Computed values

Task: estimate the harmonic transition-state theory on RPBE//rev-vdW-DF2 result for the reaction AlI3* → AlI2* + I* on Al-terminated θ-CuAl2(001) precovered with 1.1 iPr-amd per nm² (1.83 nm² cell, iPr-amd: N,N'-diisopropylacetamidinate) (remark: the surface itself rearranges; the layer rearranges into a higher form than its reference, and a lower one may exist; may be too fast, as any rise to the separated fragments isn't counted).
Answer: lg(k_fwd/s⁻¹) at 200 °C 10.0, lg(k_fwd/s⁻¹) at 300 °C 10.5, lg(k_fwd/s⁻¹) at 400 °C 10.8 and log10 of the unblocked reaction probability per gas-surface encounter at 300 °C (no blocking by the layer) 0.0